[PBEsol ΔSCF on r2SCAN+rVV10 geometries] monoclinic HfO2(001) hydroxylated to 7.6 bridged OH groups/nm², Hf atom (in C3H8HfN; bonded to N, and to 4 O of the surface) of the adsorbed product of the step O-H* + (O)2Hf(NEtMe)2* → (O)3Hf(NEtMe)* + HNEtMe (earlier: Hf(NEtMe)4 binds at O-H and loses NEtMe as HNEtMe, then the grafted group loses NEtMe as HNEtMe to another O-H), surface coverage 0.95 nm⁻² (remark: its lab check passed, but had no case like this; the product may have lower forms; less sure for a transition metal in a compound): ΔEB(Hf 4f7/2) relative to the substrate line = -0.37 eV